Computed values

DFT (PBEsol) gives the tantalum carbide Ta2C (#62) an incompressibility of 275 GPa.

r2SCAN meta-GGA predicts that the (100) surface of Mg4RhNi (I422) (9.3 Å film) has an E_surf of 1.5 J/m2.

r2SCAN meta-GGA predicts that the zirconium titanium tantalum nitride ZrTiTa2N4 (#25) has a unit-cell edge length a of 3.003 angstrom, a b-axis lattice constant of 5.451 angstrom and a c-axis length of 5.226 angstrom.

EAM (force field) gives intermetallic FeCo4Pd4Pt (#25) an incompressibility of 195 GPa.

HISS predicts that a Hf-for-Sc substitution (Hf_Sc) in intermetallic MgLaSc2Pd4 (#166) (substituted fraction x = 1/8) has an electronic density of states near the Fermi level (within about 0.4 eV) of 0.531 states/eV per atom.

MACE-MPA-0 (machine-learned potential) predicts that WTi2VO8 (Cmmm) (remark: not the ground state; without LO-TO splitting) has a highest Γ-point phonon frequency of 718 1/cm.

HISS+SOC gives the (100) surface of intermetallic ScTaCo2Bi2 (#31) (slab thickness = 6.4 Å) a theoretical direct band gap of 0.514 eV.

r2SCAN meta-GGA gives intermetallic NbCu2 (#194) a V/N of 14 Å3/atom.

DFT (PBEsol) predicts that the (100) surface of Mn2AlSi (I4/mmm) (7.5 Å film) has a net spin moment of 1.2 Bohr magnetons per atom.

vdW-DF-C09 gives Al substituting for Pt in MgHfPtZn (F-43m) (25% Al) an electronic density of states near the Fermi level (within about 0.4 eV) of 0.339 states/eV per atom.

r²SCAN+SOC gives Ag2BiSbSe4 (#74) (remark: doubtful: it includes the strain energy of another functional's geometry) a formation energy from the elements of -0.2 eV atom⁻¹.

r²SCAN+SOC predicts that intermetallic SnPt7Al4 (#8) (small pair separation) (remark: doubtful: it includes the strain energy of another functional's geometry) has a pair binding energy (negative = bound) of 0.886 eV.

r²SCAN+SOC predicts that the (001) surface of Ta2Pd (Fmmm) (12.8 Å film) has an electronic density of states near the Fermi level (within about 0.2 eV) of 0.948 states/eV per atom.

HISS gives ordered In0.5Ga0.5Cu (#123) (remark: doubtful: it includes the strain energy of another functional's geometry) a mixing energy relative to In3Ga and Cu3Ga in the Pm-3m structure of 88.61 meV atom⁻¹.

DFT (PBEsol) predicts that neutral Nb on the vanadium site (Nb_V) (site 2 of 2) in vanadium tantalum niobium oxide V2TaNbO8 (#35) (vs. pure elements, 24 atoms/cell) has a defect formation energy of 0.1 eV.

DFT (PBEsol) predicts that the (111) surface of nickel arsenide Ni2As (#225) (slab thickness = 12.5 Å) has a work function of 4.8 eV.